Relaxed structures from a DFT study of an O vacancy near the interface of HfO2/SiO2 on Si(001)

They can include metastable forms and reference structures, such as a clean host or a free molecule. Learned potentials proposed many of the starting structures, and made any amorphous part.

A periodic cell (H4Hf33O129Si122, charge +1, net moment 1 μB), relaxed in r2SCAN:
288
Lattice="10.8885 0 0 0 10.8885 0 1.0762 -0.3654 37.9438" pbc="T T T"
O 2.872 2.767 0.098
O 8.332 8.134 0.148
Si 9.476 9.289 0.249
Si 4.039 3.904 0.278
Si 1.621 1.758 0.395
Si 2.022 7.092 0.356
Si 4.123 9.424 0.404
Si 7.206 7.005 0.476
Si 7.521 1.819 0.58
Si 9.185 3.601 0.598
Si 0.256 8.176 1.528
Si 2.845 0.083 1.601
Si 5.68 2.815 1.638
Si 8.501 0.038 1.708
Si 3.032 5.501 1.708
Si 5.647 8.227 1.73
Si 0.121 2.79 1.825
Si 8.314 5.416 1.776
Si 4.283 1.41 2.965
Si 9.795 6.821 2.981
Si 1.544 9.561 2.984
Si 7.048 9.598 3.039
Si 6.937 4.134 3.144
Si 1.569 4.185 3.055
Si 4.355 6.835 3.115
Si 9.805 1.322 3.176
Si 5.642 0.056 4.372
Si 8.363 2.733 4.422
Si 2.938 2.768 4.364
Si 0.223 5.515 4.426
Si 2.924 8.218 4.373
Si 8.417 8.191 4.359
Si 0.271 -0.025 4.481
Si 5.655 5.494 4.522
Si 1.619 1.399 5.778
Si 6.996 1.39 5.769
Si 4.262 4.108 5.791
Si 9.744 4.116 5.763
Si 1.579 6.871 5.768
Si 7.069 6.861 5.794
Si 9.748 9.524 5.784
Si 4.297 9.57 5.752
Si 8.373 0.022 7.103
Si 0.224 2.752 7.122
Si 5.648 2.754 7.127
Si 2.92 5.497 7.124
Si 5.672 8.216 7.127
Si 2.963 0.043 7.151
Si 8.403 5.473 7.153
Si 0.217 8.183 7.152
Si 4.327 1.402 8.515
Si 9.727 1.384 8.468
Si 1.572 4.138 8.482
Si 7.009 4.106 8.49
Si 4.304 6.833 8.484
Si 9.755 6.831 8.528
Si 1.581 9.551 8.491
Si 7.038 9.57 8.495
Si 11.066 0 9.823
Si 8.356 2.728 9.845
Si 2.965 2.806 9.828
Si 5.704 0.045 9.862
Si 5.658 5.468 9.855
Si 11.108 5.465 9.877
Si 2.96 8.201 9.851
Si 8.377 8.199 9.87
Si 1.573 1.401 11.067
Si 9.694 4.105 11.189
Si 1.594 6.84 11.214
Si 6.999 6.838 11.218
Si 4.364 9.556 11.194
Si 7.037 1.378 11.282
Si 4.326 4.125 11.268
Si 9.715 9.557 11.263
Si 2.976 0.106 12.399
Si 11.07 2.675 12.427
Si 2.973 5.532 12.603
Si 8.351 5.483 12.571
Si 5.689 8.199 12.631
Si 11.117 8.192 12.577
Si 8.338 -0.02 12.694
Si 5.686 2.747 12.654
Si 1.536 4.058 13.711
Si 1.679 9.624 13.744
Si 4.289 1.329 13.932
Si 9.797 1.343 13.924
Si 9.742 6.833 13.936
Si 7.026 4.139 14.022
Si 4.263 6.931 14.048
Si 7.009 9.501 14.157
Si 2.629 2.53 15.064
Si 10.946 5.198 15.076
Si 0.567 0.199 15.163
Si 8.739 2.988 15.183
Si 3.287 8.785 15.218
Si 5.1 10.416 15.244
Si 5.861 5.776 15.31
Si 8.243 7.863 15.462
O 1.577 1.403 15.622
O 9.854 4.1 15.693
O 7.063 6.782 15.776
H 0.847 5.824 16.162
O 3.059 3.349 16.406
O 8.176 2.208 16.509
H 5.371 -0.04 16.647
O 11.201 10.257 16.564
O 5.131 5.401 16.723
O 2.492 8.653 16.685
O 8.909 8.116 16.958
Si 1.286 9.364 17.526
Si 2.588 3.396 17.949
O 6.461 3.527 17.932
Si 7.86 2.716 18.007
O 10.024 5.925 17.995
O 1.062 3.985 18.08
Si 5.309 4.644 18.125
Si 9.788 7.518 18.189
O 11.227 8.255 18.232
O 9.215 3.482 18.516
O 2.678 1.912 18.565
O 3.818 4.224 18.643
Si 10.495 4.504 18.635
O 1.968 10.263 18.692
O 7.485 1.481 18.959
O 5.942 5.569 19.304
Si 2.064 0.769 19.504
O 9.013 7.752 19.635
O 11.449 1.285 19.879
O 6.673 10.066 19.989
O 10.72 4.753 20.215
Si 7.537 0.544 20.253
O 9.127 0.25 20.488
Si 6.375 5.174 20.812
O 2.925 0.59 20.863
Si 10.404 1.035 21.056
O 7.823 4.53 21.108
Si 9.195 7.993 21.226
Hf 5.991 8.781 21.291
O 5.275 4.138 21.448
O 6.362 6.648 21.521
O 7.053 1.221 21.635
O 10.35 8.961 21.627
O 3.248 5.746 21.688
Hf 9.721 4.472 21.814
O 10.045 2.419 21.911
O 4.145 8.218 21.951
O 7.839 8.557 22.049
O 9.324 6.583 22.086
O 2.823 3.138 22.174
Si 3.879 4.346 22.199
O 1.54 7.679 22.184
O 11.09 0.293 22.333
Si 3.002 7.163 22.404
O 5.407 10.249 22.572
Hf 3.118 1.029 22.769
Hf 0.694 9.232 23.139
O 11.292 4.821 23.159
Hf 7.572 6.633 23.323
O 2.586 9.95 23.293
Hf 6.565 0.839 23.512
O 4.879 1.934 23.571
O 1.593 1.816 23.774
O 6.454 5.01 23.819
Hf 10.432 1.542 23.943
O 3.834 4.566 23.866
O 8.402 1.97 23.996
O 8.852 4.872 23.957
O 3.333 7.166 24.087
O 5.871 7.599 24.062
Hf 4.44 9.169 24.114
Hf 1.833 3.827 24.184
Hf 10.43 6.045 24.724
O 11.478 7.828 24.692
O 10.629 10.599 24.726
O 8.728 7.463 24.778
O 6.199 10.141 24.897
Hf 7.499 3.601 24.978
Hf 5.024 5.907 24.992
O 3.69 0.335 25.071
O 10.983 3.076 25.26
O 6.564 1.667 25.529
O 1.368 5.472 25.5
Hf 4.527 2.201 25.697
O 5.594 4.008 25.911
O 2.701 3.023 25.951
O 3.708 8.751 26.037
Hf 2.159 7.29 26.053
O 6.687 6.301 26.322
O 8.589 9.778 26.526
O 3.771 5.957 26.581
O 9.78 6.013 26.602
Hf 6.797 -0.229 26.743
Hf 8.295 7.603 26.763
Hf 10.515 10.419 26.771
O 1.439 0.776 26.879
O 7.988 3.771 26.875
O 1.271 9.104 26.883
Hf 3.01 10.47 26.881
O 9.907 1.456 27.011
Hf 0.919 2.725 27.146
O 4.686 0.889 27.336
O 6.482 8.824 27.554
Hf 6.509 4.939 27.853
O 9.98 7.943 28.017
O 7.237 1.181 28.168
O 10.36 3.937 28.174
O 1.982 6.879 28.15
Hf 8.86 2.518 28.327
O 4.899 3.68 28.387
O 2.169 3.806 28.423
O 8.02 6.196 28.544
Hf 3.402 5.415 28.551
Hf 9.952 5.874 28.725
O 5.217 6.381 28.892
O 2.737 9.701 28.863
O 10.566 10.328 28.855
Hf 11.707 8.521 28.987
Hf 5.58 1.923 29.16
O 11.676 1.901 29.331
O 7.312 3.565 29.368
Hf 5.755 8.321 29.363
O 5.413 10.495 29.621
O 3.692 1.499 29.814
O 11.065 6.935 30.122
Hf 2.278 2.848 30.232
O 9.166 1.903 30.258
O 7.355 8.243 30.372
Hf 3.628 10.39 30.452
Hf 10.763 0.492 30.557
O 3.222 4.763 30.561
O 9.646 4.627 30.783
O 4.387 8.505 30.883
O 11.698 9.385 30.9
O 5.841 2.562 31.161
Hf 7.936 3.358 31.322
O 1.754 0.89 31.497
O 1.218 3.722 31.805
Si 7.652 8.499 31.935
Si 10.669 4.487 32.027
O 7.077 5.038 32.023
Hf 11.086 7.905 32.144
O 2.411 7.343 32.235
O 9.108 7.938 32.223
O 9.755 0.228 32.285
O 7.369 10.053 32.268
Hf 2.584 5.38 32.446
O 3.699 1.982 32.531
O 11.287 5.858 32.62
O 3.453 10.209 32.645
O 7.624 1.824 32.651
Si 5.399 2.098 32.694
O 6.445 7.695 32.775
Si 8.286 0.347 32.926
Si 2.656 0.753 32.865
O 4.699 6.054 32.891
Hf 4.098 8.129 32.96
O 9.816 3.582 33.095
Si 6.359 6.014 33.066
O 5.473 3.322 33.827
O 11.181 8.778 33.909
O 1.893 0.875 34.248
O 2.529 5.244 34.385
O 8.144 0.13 34.532
O 7.166 5.901 34.472
Si 9.987 3.466 34.77
O 3.415 7.698 34.762
O 11.518 2.947 35.111
O 9.258 7.5 35.205
O 8.787 2.526 35.263
O 3.488 2.59 35.319
O 9.604 4.95 35.263
Si 10.754 8.171 35.344
Si 1.962 2 35.442
Si 5.103 2.883 35.389
Si 2.466 6.505 35.413
Si 8.463 6.108 35.46
Si 7.783 1.289 35.605
O 6.177 1.643 35.583
O 11.829 6.994 35.634
O 5.419 3.906 36.611
O 10.831 9.235 36.587
O 1.892 1.263 36.877
O 2.884 5.953 36.872
O 7.837 6.048 36.95
O 8.165 0.789 37.071
H 5.85 9.629 37.135
H 10.719 3.655 37.201
O 4.116 7.927 37.853

A periodic cell (H4Hf33O129Si122), relaxed in r2SCAN:
288
Lattice="10.8885 0 0 0 10.8885 0 1.0762 -0.3654 37.9438" pbc="T T T"
O 2.893 2.754 0.129
O 8.318 8.106 0.2
Si 4.056 3.89 0.305
Si 2.006 7.058 0.343
Si 9.464 9.26 0.255
Si 1.628 1.758 0.403
Si 4.11 9.398 0.399
Si 7.48 1.808 0.507
Si 7.2 6.969 0.503
Si 9.173 3.584 0.57
Si 0.249 8.15 1.529
Si 2.84 0.065 1.601
Si 8.47 0.035 1.664
Si 5.688 2.797 1.656
Si 3.022 5.487 1.715
Si 5.631 8.205 1.733
Si 0.103 2.777 1.818
Si 8.314 5.383 1.793
Si 4.277 1.391 2.969
Si 9.79 6.801 2.987
Si 1.534 9.543 2.981
Si 7.036 9.59 3.024
Si 1.554 4.17 3.054
Si 4.339 6.821 3.123
Si 9.775 1.307 3.155
Si 6.935 4.113 3.163
Si 5.634 0.038 4.373
Si 8.356 2.712 4.432
Si 2.926 2.752 4.362
Si 0.216 5.499 4.434
Si 2.911 8.206 4.38
Si 8.405 8.18 4.35
Si 0.248 -0.038 4.465
Si 5.643 5.481 4.526
Si 1.6 1.383 5.77
Si 6.985 1.372 5.775
Si 4.249 4.092 5.793
Si 9.736 4.1 5.769
Si 1.569 6.857 5.775
Si 7.058 6.851 5.793
Si 9.735 9.51 5.78
Si 4.287 9.556 5.756
Si 2.948 0.031 7.148
Si 8.364 0.005 7.108
Si 0.215 2.737 7.126
Si 5.637 2.741 7.129
Si 2.91 5.483 7.13
Si 5.662 8.203 7.131
Si 8.392 5.462 7.154
Si 0.204 8.172 7.154
Si 4.312 1.391 8.516
Si 9.718 1.37 8.472
Si 1.562 4.125 8.488
Si 6.998 4.094 8.492
Si 4.295 6.82 8.488
Si 9.743 6.819 8.531
Si 1.57 9.54 8.492
Si 7.028 9.556 8.501
Si 11.057 -0.011 9.828
Si 8.347 2.717 9.848
Si 2.955 2.795 9.836
Si 5.692 0.036 9.865
Si 5.649 5.456 9.86
Si 11.097 5.453 9.882
Si 2.95 8.191 9.853
Si 8.367 8.186 9.877
Si 1.563 1.39 11.075
Si 9.683 4.093 11.196
Si 1.585 6.83 11.217
Si 6.99 6.824 11.226
Si 4.353 9.546 11.197
Si 7.026 1.369 11.286
Si 4.318 4.115 11.274
Si 9.707 9.546 11.268
Si 2.966 0.095 12.406
Si 11.061 2.665 12.437
Si 2.964 5.525 12.608
Si 8.339 5.467 12.582
Si 5.68 8.192 12.634
Si 11.11 8.182 12.583
Si 8.329 -0.029 12.698
Si 5.678 2.738 12.662
Si 1.53 4.05 13.717
Si 1.669 9.616 13.755
Si 4.28 1.32 13.937
Si 9.786 1.333 13.933
Si 9.734 6.822 13.939
Si 7.013 4.126 14.04
Si 4.253 6.929 14.052
Si 7.003 9.491 14.16
Si 2.625 2.526 15.074
Si 10.939 5.189 15.082
Si 0.558 0.193 15.175
Si 8.729 2.971 15.202
Si 3.279 8.783 15.231
Si 5.095 10.41 15.248
Si 5.848 5.776 15.318
Si 8.242 7.855 15.467
O 1.568 1.4 15.619
O 9.846 4.09 15.689
O 7.059 6.774 15.773
H 0.843 5.818 16.162
O 3.059 3.34 16.413
O 8.185 2.188 16.532
H 5.37 -0.044 16.649
O 11.2 10.258 16.577
O 5.103 5.426 16.726
O 2.491 8.664 16.699
O 8.913 8.111 16.954
Si 1.286 9.373 17.549
O 6.477 3.57 17.878
Si 7.857 2.732 18.022
Si 2.592 3.393 17.962
O 10.03 5.926 17.99
O 1.067 3.989 18.079
Si 5.313 4.664 18.126
Si 9.787 7.517 18.198
O 11.226 8.256 18.235
O 9.223 3.487 18.512
O 2.681 1.91 18.576
O 3.828 4.223 18.643
Si 10.502 4.51 18.649
O 1.965 10.274 18.71
O 7.431 1.535 18.996
O 5.953 5.587 19.294
Si 2.072 0.777 19.538
O 9.004 7.758 19.628
O 0.57 1.299 19.902
O 6.663 10.095 20
O 10.733 4.765 20.219
Si 7.527 0.571 20.276
O 9.126 0.287 20.445
Si 6.397 5.208 20.808
O 2.937 0.601 20.887
Si 10.39 1.057 21.064
O 7.841 4.551 21.08
Si 9.204 8.013 21.222
Hf 6.001 8.819 21.329
O 5.292 4.175 21.436
O 6.394 6.684 21.505
O 10.378 8.974 21.577
O 7.076 1.224 21.674
O 3.258 5.776 21.659
Hf 9.729 4.488 21.83
O 10.038 2.441 21.91
O 4.147 8.249 21.879
O 9.332 6.603 22.077
O 7.868 8.593 22.059
O 2.863 3.158 22.173
Si 3.896 4.385 22.189
O 1.551 7.71 22.155
O 11.037 0.298 22.344
Si 3.016 7.201 22.37
O 5.389 10.294 22.598
Hf 3.161 1.051 22.802
O 11.308 4.838 23.145
Hf 0.695 9.25 23.126
Hf 7.595 6.662 23.332
O 2.586 9.972 23.296
Hf 6.58 0.853 23.564
O 4.912 1.974 23.608
O 1.596 1.828 23.737
O 3.845 4.628 23.844
O 6.478 5.036 23.8
O 8.87 4.879 23.945
Hf 10.44 1.548 23.968
O 8.413 1.985 24.011
O 3.349 7.227 24.05
O 5.885 7.638 24.029
Hf 4.434 9.209 24.139
Hf 1.858 3.843 24.168
Hf 10.439 6.044 24.736
O 11.473 7.838 24.662
O 10.648 10.606 24.734
O 8.743 7.465 24.791
O 6.211 10.148 24.922
Hf 7.504 3.617 24.988
Hf 5.049 5.941 24.972
O 3.714 0.352 25.07
O 11.008 3.1 25.25
O 1.39 5.492 25.474
O 6.585 1.676 25.563
Hf 4.556 2.203 25.759
O 2.726 3.027 25.901
O 5.6 4.03 25.898
Hf 2.158 7.328 26.016
O 3.722 8.777 26.046
O 6.71 6.284 26.309
O 3.767 6.025 26.506
O 8.602 9.781 26.519
O 9.812 6.01 26.614
Hf 8.303 7.599 26.79
Hf 10.521 10.422 26.791
Hf 6.801 10.622 26.792
O 1.46 0.79 26.851
O 8.014 3.764 26.873
O 1.278 9.121 26.874
Hf 3.013 10.477 26.916
O 9.937 1.465 26.994
Hf 0.943 2.731 27.134
O 4.701 0.859 27.367
O 6.546 8.788 27.605
Hf 6.52 4.908 27.858
O 9.973 7.958 28.029
O 1.961 6.915 28.097
O 7.278 1.135 28.186
O 10.393 3.917 28.19
Hf 8.887 2.489 28.344
O 2.234 3.812 28.322
O 4.929 3.616 28.372
Hf 3.383 5.483 28.474
O 8.031 6.172 28.541
Hf 9.961 5.86 28.746
O 5.235 6.345 28.831
O 2.716 9.764 28.884
O 10.621 10.357 28.866
Hf 11.707 8.535 29.002
Hf 5.627 1.892 29.213
O 0.928 1.891 29.356
O 7.323 3.491 29.37
Hf 5.777 8.267 29.433
O 5.431 10.462 29.657
O 3.76 1.526 29.911
O 11.054 6.946 30.123
O 9.274 1.859 30.234
Hf 2.371 2.962 30.181
O 3.056 5.014 30.401
O 7.274 8.045 30.539
Hf 3.642 10.349 30.51
Hf 10.914 0.509 30.602
O 9.624 4.63 30.755
O 4.335 8.436 30.833
O 11.721 9.383 30.919
O 5.821 2.612 31.217
Hf 7.969 3.268 31.349
O 1.99 0.885 31.594
O 1.2 3.723 31.707
Si 10.669 4.493 31.978
O 7.669 10.134 32.035
Si 7.604 8.508 32.072
O 7.104 4.859 32.173
Hf 11.081 7.879 32.167
Si 4.587 2.912 32.294
O 2.43 7.292 32.281
O 9.088 7.907 32.32
O 10.016 0.325 32.385
Hf 2.593 5.341 32.416
O 7.83 1.814 32.634
O 11.271 5.84 32.619
O 3.433 9.993 32.698
Si 8.477 0.359 32.876
O 4.758 5.974 32.885
Si 2.816 0.583 32.99
O 4.197 1.467 32.966
Hf 4.254 8.049 33.005
O 6.3 8.156 32.992
O 9.863 3.579 33.071
Si 6.15 5.258 33.379
O 5.439 3.713 33.856
O 11.166 8.75 33.941
O 1.97 0.829 34.312
O 2.518 5.209 34.384
O 8.194 0.089 34.478
O 7.088 5.799 34.582
Si 10.029 3.45 34.724
O 3.49 7.626 34.813
O 11.558 2.943 35.096
O 8.864 2.482 35.242
O 6.207 1.74 35.339
O 3.514 2.656 35.31
O 9.596 4.908 35.263
O 9.242 7.442 35.254
Si 2 2.011 35.432
Si 5.116 2.947 35.361
Si 2.483 6.473 35.397
Si 10.745 8.12 35.354
Si 7.791 1.287 35.483
Si 8.448 6.049 35.484
O 11.845 6.973 35.664
O 5.465 3.878 36.647
O 10.805 9.194 36.602
O 1.925 1.3 36.884
O 2.876 5.904 36.878
O 8.021 0.837 37.012
O 7.853 5.984 36.993
H 5.837 9.603 37.133
H 10.736 3.679 37.199
O 4.096 7.904 37.871

A periodic cell (H4Hf33O129Si122, charge +2), relaxed in r2SCAN:
288
Lattice="10.8885 0 0 0 10.8885 0 1.0762 -0.3654 37.9438" pbc="T T T"
O 2.889 2.757 0.059
O 8.325 8.117 0.129
Si 4.048 3.897 0.294
Si 9.466 9.275 0.251
Si 1.635 1.759 0.408
Si 2.015 7.08 0.363
Si 4.114 9.405 0.393
Si 7.208 6.987 0.489
Si 7.505 1.827 0.61
Si 9.182 3.596 0.595
Si 0.251 8.17 1.53
Si 2.85 0.073 1.598
Si 8.494 0.031 1.703
Si 5.676 2.821 1.672
Si 3.031 5.496 1.714
Si 5.642 8.218 1.723
Si 0.124 2.791 1.822
Si 8.321 5.409 1.788
Si 4.277 1.403 2.975
Si 9.796 6.818 2.989
Si 1.542 9.56 2.983
Si 7.041 9.592 3.036
Si 1.567 4.184 3.061
Si 4.355 6.832 3.118
Si 9.803 1.32 3.169
Si 6.941 4.14 3.163
Si 5.642 0.052 4.375
Si 8.367 2.729 4.425
Si 2.934 2.765 4.369
Si 0.225 5.516 4.432
Si 2.924 8.218 4.373
Si 8.414 8.19 4.359
Si 0.269 -0.024 4.479
Si 5.655 5.5 4.531
Si 1.615 1.398 5.781
Si 6.997 1.389 5.769
Si 4.261 4.108 5.792
Si 9.745 4.116 5.766
Si 1.581 6.873 5.771
Si 7.069 6.866 5.8
Si 9.746 9.526 5.781
Si 4.295 9.569 5.754
Si 8.374 0.023 7.103
Si 0.224 2.754 7.124
Si 5.649 2.756 7.125
Si 2.921 5.499 7.125
Si 5.672 8.22 7.131
Si 2.962 0.044 7.15
Si 8.404 5.475 7.154
Si 0.217 8.187 7.151
Si 4.327 1.405 8.513
Si 9.727 1.387 8.468
Si 1.574 4.142 8.482
Si 7.009 4.108 8.488
Si 4.305 6.836 8.484
Si 9.756 6.835 8.526
Si 1.58 9.554 8.49
Si 7.039 9.575 8.495
Si 11.067 0.005 9.822
Si 8.357 2.733 9.843
Si 2.968 2.811 9.826
Si 2.96 8.206 9.849
Si 5.705 0.051 9.86
Si 5.659 5.472 9.853
Si 11.11 5.471 9.875
Si 8.38 8.205 9.867
Si 1.575 1.407 11.064
Si 9.695 4.112 11.184
Si 1.595 6.847 11.212
Si 7.001 6.845 11.213
Si 4.364 9.562 11.19
Si 7.038 1.384 11.28
Si 4.328 4.13 11.264
Si 9.716 9.563 11.261
Si 2.979 0.113 12.395
Si 11.071 2.683 12.421
Si 5.688 2.754 12.65
Si 2.975 5.538 12.598
Si 8.355 5.493 12.564
Si 5.691 8.207 12.624
Si 11.12 8.2 12.575
Si 8.34 -0.012 12.691
Si 1.536 4.065 13.704
Si 1.681 9.633 13.74
Si 4.292 1.336 13.927
Si 9.799 1.353 13.92
Si 9.743 6.843 13.933
Si 7.03 4.149 14.012
Si 4.266 6.939 14.04
Si 7.009 9.51 14.151
Si 2.631 2.538 15.054
Si 10.949 5.209 15.07
Si 0.571 0.212 15.157
Si 8.744 3.004 15.172
Si 3.291 8.791 15.211
Si 5.101 10.424 15.24
Si 5.868 5.787 15.297
Si 8.242 7.875 15.455
O 1.58 1.415 15.624
O 9.858 4.111 15.697
O 7.066 6.79 15.779
H 0.851 5.835 16.155
O 3.066 3.365 16.393
O 8.17 2.231 16.501
H 5.371 -0.035 16.645
O 11.203 10.267 16.559
O 5.135 5.404 16.71
O 2.495 8.656 16.681
O 8.904 8.135 16.957
Si 1.288 9.371 17.511
Si 2.59 3.416 17.93
Si 7.863 2.733 17.997
O 6.461 3.541 17.958
O 10.017 5.942 17.99
O 1.063 4.001 18.07
Si 5.306 4.659 18.114
Si 9.789 7.537 18.178
O 11.229 8.269 18.232
O 9.216 3.496 18.519
O 2.675 1.931 18.552
O 3.816 4.241 18.639
Si 10.496 4.52 18.613
O 1.969 10.27 18.684
O 7.503 1.49 18.948
O 5.932 5.598 19.293
Si 2.058 0.783 19.474
O 9.023 7.771 19.637
O 11.443 1.295 19.863
O 6.671 10.085 19.985
Si 7.537 0.562 20.241
O 10.725 4.772 20.199
O 9.121 0.256 20.507
O 2.917 0.613 20.843
Si 6.369 5.194 20.792
Si 10.404 1.05 21.042
O 7.819 4.562 21.107
Si 9.196 8.011 21.224
Hf 5.987 8.792 21.27
O 5.276 4.153 21.435
O 6.346 6.661 21.52
O 7.042 1.249 21.62
O 3.248 5.774 21.685
O 10.337 8.983 21.659
Hf 9.721 4.493 21.783
O 10.046 2.435 21.902
O 4.143 8.244 21.97
O 7.829 8.563 22.041
O 9.33 6.601 22.091
O 2.815 3.171 22.158
Si 3.881 4.37 22.178
O 1.537 7.702 22.202
O 11.103 0.317 22.326
Si 3.001 7.186 22.409
O 5.417 10.258 22.566
Hf 3.102 1.053 22.732
O 11.29 4.857 23.138
Hf 0.7 9.263 23.145
Hf 7.566 6.644 23.306
O 2.597 9.985 23.298
Hf 6.558 0.859 23.486
O 4.859 1.939 23.558
O 1.591 1.848 23.762
O 6.45 5.022 23.821
Hf 10.43 1.562 23.918
O 3.841 4.582 23.852
O 8.4 1.984 23.991
O 8.851 4.894 23.961
Hf 1.835 3.86 24.141
O 3.33 7.184 24.096
O 5.868 7.611 24.067
Hf 4.445 9.186 24.111
Hf 10.435 6.083 24.689
O 11.482 7.872 24.712
O 10.652 10.635 24.744
O 8.724 7.491 24.762
O 6.199 10.162 24.891
Hf 7.506 3.62 24.967
Hf 5.019 5.925 24.984
O 3.684 0.358 25.111
O 10.973 3.111 25.228
O 6.552 1.69 25.514
O 1.364 5.499 25.48
Hf 4.518 2.226 25.672
O 2.693 3.055 25.918
O 5.6 4.034 25.922
O 3.705 8.773 26.048
Hf 2.156 7.316 26.057
O 6.688 6.336 26.318
O 8.601 9.815 26.515
O 3.762 5.971 26.582
O 9.793 6.052 26.581
Hf 6.815 -0.19 26.718
Hf 8.3 7.637 26.737
Hf 10.528 10.441 26.782
O 1.451 0.816 26.933
O 7.997 3.781 26.872
O 1.288 9.145 26.917
Hf 3.021 10.496 26.901
O 9.925 1.485 27.001
Hf 0.911 2.764 27.072
O 4.683 0.941 27.358
O 6.484 8.876 27.549
Hf 6.521 4.971 27.831
O 10.003 7.997 27.992
O 7.237 1.225 28.157
O 10.376 3.954 28.164
O 1.973 6.899 28.163
Hf 8.877 2.533 28.317
O 4.917 3.715 28.402
O 2.166 3.807 28.388
Hf 3.405 5.438 28.541
O 8.042 6.233 28.517
Hf 9.972 5.912 28.678
O 5.216 6.406 28.879
O 2.729 9.752 28.919
O 10.555 10.378 28.901
Hf 11.701 8.563 29.009
Hf 5.556 1.934 29.13
Hf 5.756 8.343 29.349
O 11.615 1.904 29.444
O 7.373 3.65 29.366
O 5.421 10.54 29.663
O 3.7 1.546 29.859
O 11.044 6.97 30.119
Hf 2.259 2.876 30.181
O 9.1 1.885 30.28
O 7.349 8.213 30.369
Hf 3.64 10.4 30.508
Hf 10.77 0.49 30.628
O 3.199 4.753 30.553
O 9.667 4.611 30.767
O 4.403 8.497 30.866
O 11.65 9.425 30.955
O 5.837 2.673 31.131
Hf 7.982 3.384 31.252
O 1.971 0.911 31.601
O 1.225 3.681 31.822
Si 7.628 8.418 31.937
Si 10.668 4.446 32.028
O 7.114 4.99 32.061
O 2.393 7.282 32.202
O 9.097 7.909 32.231
Hf 11.081 7.874 32.158
O 9.62 0.339 32.327
O 7.297 9.962 32.31
Hf 2.562 5.341 32.457
O 11.26 5.819 32.627
O 7.258 1.675 32.734
Si 5.646 2.213 32.678
O 3.336 9.939 32.697
O 4.311 1.292 32.758
O 6.424 7.607 32.767
O 4.691 5.942 32.882
Hf 4.102 8.024 32.949
Si 8.171 0.253 32.99
Si 2.823 0.569 32.971
O 9.773 3.512 33.047
Si 6.344 5.938 33.094
O 5.454 3.36 33.818
O 11.147 8.758 33.91
O 2.006 0.84 34.288
O 2.493 5.197 34.39
O 7.136 5.851 34.504
O 8.063 0.057 34.585
Si 9.952 3.403 34.741
O 3.422 7.62 34.748
O 11.481 2.872 35.057
O 8.731 2.461 35.182
O 9.576 4.888 35.222
O 9.248 7.447 35.196
O 3.454 2.658 35.278
Si 5.067 2.898 35.395
Si 2.451 6.46 35.425
Si 10.734 8.141 35.352
O 6.111 1.616 35.484
Si 1.96 1.997 35.45
Si 8.453 6.059 35.474
Si 7.717 1.262 35.624
O 11.819 6.969 35.618
O 5.447 3.888 36.611
O 10.814 9.215 36.578
O 1.9 1.277 36.882
O 2.867 5.92 36.882
O 7.853 5.994 36.966
O 8.076 0.827 37.1
H 5.837 9.608 37.118
H 10.683 3.634 37.178
O 4.105 7.911 37.833
